DFT results

Q: What does r²SCAN give for a Ga atom (bonded to 4 O; 2.00 Å from the defect) at an O vacancy (charge +2; the missing O was bonded to 2 Ga and 1 Zn; nearest metals Ga at 2.0 Å, Ga at 2.3 Å, Zn at 2.5 Å, Ga at 3.1 Å and Ga at 3.4 Å) in amorphous gallium zinc oxide with an atomic Ga:Zn ratio of 2:1 (remark: not checked against measurements; a learned potential made the glass; includes a lasting rearrangement of the glass; without the cell's charged background, about 0.2 eV higher per unit of positive charge; with the core hole its sign may differ)?
A: The Ga 1s binding energy shift in the initial-state approximation, relative to the Ga mean in the pristine film is 0.53 eV and the Ga 1s binding energy shift in the initial-state approximation, relative to the same atom without the defect is 0.40 eV.

Task: estimate the r²SCAN result for a Ga atom (bonded to 4 O; 2.69 Å from the defect) at an O vacancy holding two H (charge +2; as one H on metal and a hydroxyl; the missing O was bonded to 3 Ga; nearest metals Ga at 1.8 Å, Ga at 2.0 Å, Ga at 2.2 Å, Ga at 3.1 Å and Zn at 3.6 Å) in amorphous gallium zinc oxide with an atomic Ga:Zn ratio of 5:1 (remark: not checked against measurements; a learned potential made the glass; without the cell's charged background, about 0.2 eV higher per unit of positive charge; with the core hole its sign may differ).
Answer: Ga 1s binding energy shift in the initial-state approximation, relative to the Ga mean in the pristine film 0.20 eV and Ga 1s binding energy shift in the initial-state approximation, relative to the same atom without the defect 0.17 eV

Task: estimate the r²SCAN result for a Ga atom (bonded to 5 O; 3.97 Å from the defect) at an O vacancy holding two H (charge +2; as one H on metal and a hydroxyl; the missing O was bonded to 3 Ga; nearest metals Ga at 1.8 Å, Ga at 1.8 Å, Ga at 2.3 Å, Ga at 2.9 Å and Ga at 3.3 Å) in amorphous Ga2O3 (remark: not checked against measurements; a learned potential made the glass; without the cell's charged background, about 0.2 eV higher per unit of positive charge; with the core hole its sign may differ).
Answer: Ga 1s binding energy shift in the initial-state approximation, relative to the Ga mean in the pristine film 0.15 eV and Ga 1s binding energy shift in the initial-state approximation, relative to the same atom without the defect 0.23 eV

Q: What does r²SCAN give for a Ga atom (bonded to 4 O; 3.59 Å from the defect) (the higher in shift of 2 such) at an O vacancy holding one H (charge +1; as H on metal; the missing O was bonded to 3 Ga; nearest metals Ga at 1.9 Å, Ga at 2.1 Å, Ga at 2.4 Å, Ga at 3.4 Å and Ga at 3.6 Å) in amorphous indium gallium oxide with an atomic In:Ga ratio of 1:5 (remark: not checked against measurements; a learned potential made the glass; includes a lasting rearrangement of the glass; without the cell's charged background, about 0.2 eV higher per unit of positive charge; with the core hole its sign may differ)?
A: The Ga 1s binding energy shift in the initial-state approximation, relative to the Ga mean in the pristine film is 0.66 eV and the Ga 1s binding energy shift in the initial-state approximation, relative to the same atom without the defect is 0.33 eV.